K2RaBr6 (space group P-1)
functional: r2SCAN+rVV10
hole mass (at 3° from a): 1.6 m_e
hole mass (at 18° from b): 14 m_e
hole mass (at 14° from the normal to the ab plane): 38 m_e